Simulation summary

## MnGeSe3 in P21/m, #11
r2SCAN+rVV10 results
elastic constant (C11): 109 GPa
elastic constant (C12): 27.1 GPa
elastic constant (C13): 16.3 GPa
elastic constant (C22): 112 GPa
elastic constant (C23): 16.9 GPa
elastic constant (C33): 43.6 GPa

## BaFe2F7 in P-1, #2
r2SCAN+U results
elastic constant (C24): 8.9 GPa
elastic constant (C25): 6.4 GPa
elastic constant (C26): -6.0 GPa
elastic constant (C34): 1.5 GPa
elastic constant (C35): -5.1 GPa
elastic constant (C36): 4.3 GPa

## Ni2P2Se3S3 in P1, #1
r2SCAN+rVV10 results
elastic constant (C44): 8.9 GPa
elastic constant (C55): 7.5 GPa
elastic constant (C66): 54.2 GPa
elastic constant (C14): 0.0 GPa
elastic constant (C15): -2.7 GPa
elastic constant (C16): 1.3 GPa

## La2Ir2Al in C2/c
r2SCAN meta-GGA results
elastic constant (C44): 24.6 GPa
elastic constant (C55): 28.3 GPa
elastic constant (C66): 29.1 GPa
elastic constant (C15): -7.4 GPa
elastic constant (C25): 6.3 GPa
elastic constant (C35): 0.6 GPa